{"formula": "AuAl", "sg": "P21/m", "xc": "PBEsol", "remark": "not checked against measurements", "product ρλ of resistivity and mean free path (constant mean free path, xx, along a) [×10⁻¹⁶ Ω m²]": 18.4, "product ρλ of resistivity and mean free path (constant mean free path, yy, along b) [×10⁻¹⁶ Ω m²]": 14.9, "product ρλ of resistivity and mean free path (constant mean free path, zz) [×10⁻¹⁶ Ω m²]": 10.2, "product ρλ of resistivity and mean free path (constant mean free path, xz) [×10⁻¹⁶ Ω m²]": 0.903, "product ρλ of resistivity and mean free path (constant mean free path, averaged over directions) [×10⁻¹⁶ Ω m²]": 13.6}
{"formula": "Zr(NMe2)4 adsorbed on bare Ir(111)", "case": "not dissociated, surface concentration 0.98E14 cm-2", "xc": "r²SCAN+rVV10", "remark": "this method missed its lab check", "adsorption energy (negative if bound) [eV]": -4.20}
{"formula": "reaction Ni(CH₂CHCH₂)₂(g) + SiH₄(g) → Ni(CH₂CHCH₂)(SiH₃)(g) + CH₃CHCH₂(g)", "xc": "PBE0-D3(BJ)//ωB97X-D3(BJ)", "remark": "not checked against measurements", "reaction enthalpy at 298 K [kJ/mol]": 95.9}
{"formula": "one Sr atom on a free-standing 1H-MoS₂ sheet with a MoS3 vacancy complex cut from the top side, three S neighbours of the missing Mo being absent", "xc": "r²SCAN+rVV10", "remark": "not checked against measurements; leaving the opening costs more", "barrier to pass through the sheet from where it lands (from above) [eV]": 2.11, "barrier to pass through the sheet from where it lands (from below) [eV]": 2.19}
{"formula": "the reaction SiH3SiH* → SiH3* + SiH* on Si-terminated MnP-type RhSi(011) (axes b < a < c)", "xc": "harmonic transition-state theory on RPBE//rev-vdW-DF2", "log10 of the forward rate constant in s⁻¹ (200 °C)": 6.1, "log10 of the forward rate constant in s⁻¹ (300 °C)": 7.3, "log10 of the forward rate constant in s⁻¹ (400 °C)": 8.2, "log10 of the backward rate constant in s⁻¹ (300 °C, per site at unit coverages)": 3.5}
{"formula": "SiO₂ on 4H-SiC(0001) and (000-1)", "case": "Si atom (bonded to 3 O at 1.62 to 1.68 Å and 1 C at 1.85 Å; 2.6 Å from the defect's centre; 0.9 Å into the amorphous SiO2 from the interface at the C face (000-1) of 4H-SiC) at an O vacancy (charge -1; spin moment 1 μB; 1.7 Å into the amorphous SiO2 from the interface at the C face (000-1) of 4H-SiC) in a stack", "xc": "PBEsol ΔSCF on HSE06 geometries", "remark": "atoms' shifts narrowly missed their lab check; one small model of the interface; the frozen core made Si's shifts 12% too large in test molecules; includes this model's interface dipole", "initial-state part of the Si 2p shift (relative to the mean line inside the 4H-SiC without the defect) [eV]": 0.41, "final-state (screening) part of the Si 2p shift (relative to the mean line inside the 4H-SiC without the defect) [eV]": 0.78}
{"formula": "Al2Me6 adsorbed on α-cristobalite SiO2(101) with 4.9 single silanols per nm²", "case": "not dissociated, surface concentration 0.61E14 cm-2", "xc": "HSE06-D3//r²SCAN+rVV10", "remark": "the same calculation in r2SCAN+rVV10 missed its lab check; partly dissociated, with a bond stretched by over 18%", "adsorption energy (negative if bound) [eV]": -0.83}
{"formula": "post-reaction complex of the ligand exchange Ga(CH₃)₃ + BH₃ → GaH(CH₃)₂ + BH₂CH₃ in the gas phase", "case": "spin multiplicity 1", "xc": "r²SCAN-D4//ωB97X-D3(BJ)", "remark": "not checked against measurements", "enthalpy at 298 K relative to the separated reactants [kJ/mol]": -157.3}
{"formula": "gaseous WCl2Br⁺", "case": "triplet, cation of: bromodichlorotungsten", "xc": "ωB97X-D3(BJ)", "remark": "a ground state's spin is unsure", "W-Cl distance (center to ligand) [Å]": 2.169, "W-Br distance [Å]": 2.323, "Br-W-Cl angle [degrees]": 114, "Cl-W-Cl angle [degrees]": 131}
{"formula": "titanium disilicide (TiSi₂)", "sg": "Cmcm", "case": "substitutional cobalt on the silicon site, 4c Si position, closest atom Si at 2.38 Å", "xc": "PBEsol", "local magnetic moment of the Co defect atom along the cell's [μB]": 0.86}
{"formula": "α-aluminum(III) oxide", "sg": "R3̄c", "case": "aluminum vacancy, charge -1, spin 1, about C1 symmetry, nucleus: O with 4 Al at 1.85 to 2.08 Å, 2.3 Å from the atom with the most spin, mean of 2 alike", "xc": "HSE06", "net p spin on the atom (in its PAW sphere) [electrons]": 0.112}
{"formula": "gallium mononitride (GaN)", "case": "nitrogen self-interstitial, charge +1, Cs symmetry, local vibrational mode: the 2nd highest of 2, in a phonon gap", "xc": "r2SCAN", "share of the mode's kinetic energy (on the defect's N)": 0.38, "share of the mode's kinetic energy (on an N 1.26 Å from the defect's N)": 0.37, "share of the mode's kinetic energy (on a nearby Ga)": 0.06, "share of the mode's kinetic energy (on a Ga 1.95 Å from the defect's N, the higher in share of 2 such)": 0.05, "share of the mode's kinetic energy (on a Ga 1.95 Å from the defect's N, the lower in share of 2 such)": 0.05, "angle of the motion from the c axis (for the defect's N) [degrees]": 54}